formula, space group, case, method, result, lab value
BeSiF6, "R-3, #148", -, r²SCAN, volume per atom 9 Å^3/atom, -
orthorhombic YTiO3, -, -, r2SCAN+U, "MFP above which phonons contribute half of κL at room temperature from the Boltzmann transport equation with r²SCAN+U 30.4 nm; four-phonon contribution to the total scattering rate of heat-carrying phonons at room temperature (BTE, r2SCAN+U) 5.7 %; r2SCAN+U lattice thermal conductivity divided by linear CTE at room temperature 0.60 MW/m", -
Ti2MoCu, "P4/mmm, #123", spin-orbit: if heavy, anisotropic Eliashberg theory in r2SCAN, "anisotropic Eliashberg Tc (r2SCAN, with any spin-orbit correction) 4.3 K", -
B2SeS, "P-3m1, #164", -, r2SCAN+D4, ΔHf -0.3 eV atom⁻¹, -
MgCdSb4, "C2, #5", -, HSE, theoretical band gap 1.0 eV, -
Na2MgTe2, "Cmc21, #36", -, r²SCAN, "maximum longitudinal piezoelectric stress coefficient 0.28 C m⁻²; maximum longitudinal piezoelectric coefficient d33 15.9 pC/N; g33,max 177.0 mV m/N; highest piezoelectric charge constant in shear 18.4 pC/N; hydrostatic piezoelectric coefficient dh 8.3 pC/N; maximum electromechanical coupling coefficient k_t² 3.8 %", -
Hf2SiN4, Fd-3m, temperature: 300, "Boltzmann equation in PET-MAD, on a structure that the potential relaxed and DFT didn't", "directionally averaged lattice contribution to the thermal conductivity at room temperature (MLFF + BTE) 24.32 W m-1 K-1; MLIP-BTE lattice thermal conductivity κL in the best-conducting direction at room temperature 24.32 W m-1 K-1; MLIP-BTE phonon thermal conductivity at room temperature, minimised over all directions 24.32 W m-1 K-1; ratio of maximum to minimum directional lattice thermal conductivity at room temperature from the Boltzmann transport equation with a machine learning interatomic potential 1.00; directionally averaged lattice thermal conductivity κL of the isotopically pure crystal at room temperature from the phonon BTE with an ML potential 24.62 W m-1 K-1; average phonon broadening relative to mode frequency at room temperature from the BTE with a machine-learning force field 1.18 %", -
Cu2BeSiSe4, I-4, -, r²SCAN, hardening of the highest Raman-active phonon for 1% linear compression 23.4 cm-1, -
MgZn3Se4, "I-42m, #121", -, "r2SCAN, without spin-orbit coupling, over all directions", conduction-band effective mass 0.16 m_e, -
GeSiB7As7, Pmm2, "temperature: 300, mass of: Si, mass: 10.8", "Boltzmann equation in r2SCAN, with Si's mass set to 10.8", "wave-like tunneling fraction of the lattice thermal conductivity at room temperature from the Boltzmann transport equation in r2SCAN with the mass of one element altered 0.03 %; four-phonon contribution to the total scattering rate of heat-carrying phonons at room temperature with one element's mass modified (BTE, r2SCAN) 17.7 %; Λ50 at room temperature (phonon BTE, r2SCAN, mass of one element changed) 476.1 nm; r2SCAN phonon thermal conductivity in the a direction at room temperature from Boltzmann transport theory with one element's mass artificially altered 373.51 W m-1 K-1; κL along b at room temperature (r2SCAN, phonon BTE, modified mass for one element) 379.78 W m-1 K-1; c-axis lattice thermal conductivity at room temperature from the Boltzmann transport equation in r2SCAN with the atomic mass of one element altered 138.32 W m-1 K-1", -
ZnTeO4, Cmmm, -, r²SCAN, shear modulus 72 GPa; Young's modulus of elasticity 185 GPa, -
K4Tl4Al6Si6O24ClF, "P23, #195", -, r²SCAN, ΔHf -2.8 eV atom⁻¹, -
Hf2Co3InSn, "R3m, #160", -, HSE, theoretical band gap 0.0 eV, -
Cs2Cd(SeO3)2, R-3m, temperature: 300, Boltzmann equation in r2SCAN, r²SCAN-calculated mean κph at room temperature 1.3 W m-1 K-1; minimum over directions of the lattice thermal conductivity κl at room temperature from r2SCAN Boltzmann transport 0.80 W m-1 K-1; r2SCAN Boltzmann-transport lattice thermal conductivity anisotropy (highest/lowest direction) at room temperature 1.93; mean fractional phonon linewidth at room temperature from r²SCAN Boltzmann transport calculations 4.50 %; fractional contribution of intermode tunnelling to κph at room temperature from the phonon Boltzmann equation in r2SCAN 16.00 %, -
AlSb, F-43m, -, HSE, theoretical Eg^dir 2.25 eV; theoretical Eg^SOC 1.55 eV; volumetric mass density 4.20 g/cm³; E_hull (compound itself excluded from the hull) -289 meV per atom, "smallest direct gap = 2.3 eV (300 K), band gap = 1.62 eV (zincblende), density = 4.218 g/cm³ (sphalerite)"
Si15C12N4, "I-43m, #217", -, HSE, theoretical Eg^dir 2.83 eV, -